At the r2SCAN level, PtNi4Sc (space group F-43m, cubic) shows a colour parameter L* of 81, a CIELAB red-green coordinate a* of 1, a color parameter b* of 3 and a chroma C* of 3. At the r2SCAN level, RhPtAl (space group I4mm) shows a colour parameter L* of 80, a CIELAB red-green coordinate a* of -1, a color parameter b* of 4 and a chroma C* of 4.